DFT results

2×1-reconstructed Si(100) surface with each dimer atom capped by a single hydrogen atom, reaction Si-H* + SiH3Me → Si-SiH2Me* + H2 (ligand exchange on a hydrogen-ended surface), periodic cell with a 1.18 nm² cross section / r²SCAN+rVV10 / length of the new Si-Si bond in the product 2.34 Å
activated complex through which SiHCl₃ and SiF₄ exchange ligands in the gas phase to form SiCl₃F and SiHF₃, S = 0 pathway / ωB97X-D3(BJ) / breaking Si–H bond length 1.66 Å / Mayer bond order of the scissile silicon–hydrogen bond 0.47 / breaking Si–F bond length 1.83 Å / Mayer bond order of the scissile silicon–fluorine bond 0.60 / r_Si–F (forming bond) 1.83 Å / Mayer bond index for the forming Si-F bond 0.60
bare (0001)-oriented titanium surface, ordered monolayer of the carboxylic acid C5H10O2 (R-COOH → RCOO* + ½ H2, R = butyl), molecular coverage 4.49 nm⁻², 1 per periodic cell / r²SCAN+rVV10 on rev-vdW-DF2 geometries (remark: not checked against measurements; r2SCAN+rVV10's magnetism here may be an artefact) / Φ_bare 4.62 eV
Rh(111) with no preadsorbed species, band of the Si-H stretch of SiH bonded to three Rh (one mode per cell) at the reacting site before the step SiH3* → SiH2* + H* (earlier: SiH4 dissociates at its bond to H), lateral cell size 1.0 nm² / PBEsol (remark: two H had left the Si atom beforehand, which the equation doesn't show) / mean bond length ⟨r⟩ of the stretching bonds 1.505 Å